Calculated properties

Compound & Symmetry & Case & Functional & Remark & Result \\
\hline
alpha-Al2O3 & R-3c & C on Al's site next to Mg on Al's site, charge +1, spin 1/2, about C1 symmetry, nucleus: C with 3 O at 1.29 to 1.30 Å, part of the defect, 2.85 Å from the atom with the most spin & r2SCAN on HSE06 geometries & in a test radical the isotropic part was over 25% off the all-electron value & carbon-13 contact hyperfine coupling 0.04 MHz; ¹³C anisotropic hyperfine parameter b (A∥ = a + 2b) 0.78 MHz \\
rhombohedral LaAlO3 & R-3c & Sr on La's site next to interstitial H, in its lowest form at each charge & HSEsol & rough, as the host's stress is far from linear; the pair may not be bound; not checked against measurements & minimum principal component of the elastic dipole tensor, charge state -2, Fermi level at the valence band maximum (positive for expansion) -3.1 eV; intermediate principal value of the force dipole tensor (elastic dipole, positive for dilation of the crystal) in the -2 charge state, EF at the valence band top 13.4 eV; maximum principal elastic dipole, charge -2, EF − E_VBM = 0 (positive for expansion) 16.4 eV \\
a-InGaZnO4 (6.9 OH/nm²) & - & band of the bend of OH bonded to two Zn (the lower in wavenumber of 2 such; one mode per cell) at the reacting site after the step O-AlCl2* + H2O → O-AlCl(OH)* + HCl (earlier: AlCl3 monomer binds at O-H and loses Cl as HCl), cell area 1.2 nm² & r2SCAN+rVV10 & such values missed their lab check in r2SCAN+rVV10; one small patch, and a learned potential made the glass; noisy force constants; the product may have lower forms & harmonic frequency ω 631 1/cm \\
Al3Lu & Pm-3m & carbon–vacancy complex (C_i–V_Al) & PBEsol + defect scattering theory & not checked against measurements & dilute-limit defect resistivity per at.% 17.8 μΩ cm per at.% \\